DFT results

At the r2SCAN+rVV10 level, CF2 on the pristine TiO2-terminated (001) surface of tetragonal SrTiO3 (molecular adsorption, coverage 0.83 nm⁻²) (remark: the real surface's reconstruction is left out; at best metastable, as a reacted form is lower in r2SCAN+rVV10) shows a shortest bond from adsorbate C to surface Ti of 2.11 Å, a shortest bond from adsorbate C to surface O of 1.37 Å and a largest C-F bond length change upon adsorption of 0.073 Å.